* the gas-phase dissociative ionization e⁻ + SiH2(NHtBu)2 → SiH2(NHtBu)⁺ + NHtBu + 2 e⁻: PBE0-D3(BJ)//ωB97X-D3(BJ) (remark: not checked against measurements) thermodynamic energy threshold E_thr at 0 K 10.36 eV
* the gas-phase dissociative electron attachment e⁻ + OAc → CH3CO + O⁻, parent molecule: the neutral radical of the acetato ligand: ωB97M-V//ωB97X-D3(BJ) (remark: not checked against measurements) thermodynamic energy threshold E_thr at 0 K 2.90 eV
* the gas-phase ion-pair formation e⁻ + Mo(EtCp)(CO)2 → Mo(CO)2⁺ + EtCp⁻ + e⁻: ωB97M-V//ωB97X-D3(BJ) (remark: not checked against measurements; far from the other functionals) thermodynamic energy threshold E_thr at 0 K 9.45 eV
* gas-phase ion-pair formation e⁻ + PHMe → PH⁻ + CH3⁺ + e⁻: B2GP-PLYP-D3(BJ)//ωB97X-D3(BJ) (remark: not checked against measurements) thermodynamic energy threshold E_thr at 0 K 11.65 eV
* AlH(NH2)⁻ formation by electron attachment to gas-phase AlH2(NH2) with loss of a neutral hydrogen atom: r2SCAN-D4//ωB97X-D3(BJ) (remark: not checked against measurements) thermodynamic energy threshold E_thr at 0 K 2.67 eV
* the gas-phase dissociative ionization e⁻ + GaCl2(NH3) → GaCl2⁺ + NH3 + 2 e⁻: PBE0-D3(BJ)//ωB97X-D3(BJ) (remark: not checked against measurements) thermodynamic energy threshold E_thr at 0 K 9.11 eV
* gas-phase dissociative electron attachment e⁻ + MoCp(allyl)(CO)2 → Mo(allyl)(CO)2 + Cp⁻: PBE0-D3(BJ)//ωB97X-D3(BJ) (remark: not checked against measurements; a ground state's spin is unsure) thermodynamic energy threshold E_thr at 0 K 3.02 eV
* gas-phase ion-pair process e⁻ + Co(CO)(NO)(PF3) → Co(CO)(NO)⁺ + PF3⁻ + e⁻: B2GP-PLYP-D3(BJ)//ωB97X-D3(BJ) (remark: not checked against measurements) thermodynamic energy threshold E_thr at 0 K 8.85 eV
* gas-phase dissociative electron attachment e⁻ + GeMe3(StBu) → GeMe2(StBu) + CH3⁻: ωB97M-V//ωB97X-D3(BJ) (remark: not checked against measurements) thermodynamic energy threshold E_thr at 0 K 3.25 eV
* the gas-phase dissociative ionization e⁻ + HfI → Hf⁺ + I + 2 e⁻: CCSD(T)//ωB97X-D3(BJ) (remark: not checked against measurements; includes a large, rough spin-orbit shift; an atom's spin-orbit lowering may be too small) thermodynamic energy threshold E_thr at 0 K 9.89 eV
* gas-phase ion-pair formation e⁻ + AlH2(tBu) → AlH2⁻ + tBu⁺ + e⁻: r2SCAN-D4//ωB97X-D3(BJ) (remark: not checked against measurements) thermodynamic energy threshold E_thr at 0 K 8.39 eV
* reaction FeF(CO)4(g) + e⁻ → FeF(CO)3⁻(g) + CO⁺(g) + e⁻: B2GP-PLYP-D3(BJ)//ωB97X-D3(BJ) (remark: not checked against measurements; the double hybrid and the other functionals disagree) thermodynamic energy threshold E_thr at 0 K 13.48 eV
* gas-phase ion-pair formation e⁻ + ScCl2(OiPr) → ScCl2⁻ + OiPr⁺ (rearranged) + e⁻: PBE0-D3(BJ)//ωB97X-D3(BJ) (remark: not checked against measurements) thermodynamic energy threshold E_thr at 0 K 9.23 eV
* gas-phase dissociative electron attachment e⁻ + NHtBu → tBu + NH⁻, parent molecule: tert-butylaminyl radical: PBE0-D3(BJ)//ωB97X-D3(BJ) (remark: not checked against measurements) thermodynamic energy threshold E_thr at 0 K 2.97 eV
* gas-phase dissociative electron attachment e⁻ + InMe(NHtBu) → InMe⁻ + NHtBu: ωB97M-V//ωB97X-D3(BJ) (remark: not checked against measurements) thermodynamic energy threshold E_thr at 0 K 1.27 eV
* electron-impact ion-pair formation from gas-phase MoH2Cl4 giving rearranged MoH2Cl3⁺ and Cl⁻: PBE0-D3(BJ)//ωB97X-D3(BJ) (remark: not checked against measurements; the neutral has a lower form) thermodynamic energy threshold E_thr at 0 K 6.75 eV
* gas-phase dissociative ionization e⁻ + SiH2(vinyl) → SiH2⁺ + C2H3 + 2 e⁻: B2GP-PLYP-D3(BJ)//ωB97X-D3(BJ) (remark: not checked against measurements) thermodynamic energy threshold E_thr at 0 K 12.15 eV
* the gas-phase dissociative electron attachment e⁻ + CH3F → CH3 + F⁻: B2GP-PLYP-D3(BJ)//ωB97X-D3(BJ) (remark: not checked against measurements) thermodynamic energy threshold E_thr at 0 K 1.26 eV
* gas-phase ion-pair process e⁻ + Pb(OH)3 → Pb(OH)2⁺ + OH⁻ + e⁻: B2GP-PLYP-D3(BJ)//ωB97X-D3(BJ) (remark: not checked against measurements) thermodynamic energy threshold E_thr at 0 K 8.63 eV
* gas-phase dissociative electron attachment e⁻ + SiHMe → SiMe⁻ + H: CCSD(T)//ωB97X-D3(BJ) (remark: not checked against measurements) thermodynamic energy threshold E_thr at 0 K 2.39 eV
* gas-phase dissociative electron attachment e⁻ + InMe3(NH3) → InMe2(NH3)⁻ (as loosely held pieces) + CH3: r2SCAN-D4//ωB97X-D3(BJ) (remark: not checked against measurements) thermodynamic energy threshold E_thr at 0 K 1.69 eV
* gas-phase DEA channel WO(OH)2 + e⁻ → WO(OH)⁻ + OH: PBE0-D3(BJ)//ωB97X-D3(BJ) (remark: not checked against measurements; a ground state's spin is unsure) thermodynamic energy threshold E_thr at 0 K 3.83 eV
* electron-impact ion-pair formation from gas-phase BH3(OH2) giving BH2(OH2)⁺ and H⁻: r2SCAN-D4//ωB97X-D3(BJ) (remark: not checked against measurements) thermodynamic energy threshold E_thr at 0 K 9.31 eV
* gas-phase dissociative electron attachment e⁻ + B(O)Me → BMe + O⁻: PBE0-D3(BJ)//ωB97X-D3(BJ) (remark: not checked against measurements) thermodynamic energy threshold E_thr at 0 K 7.90 eV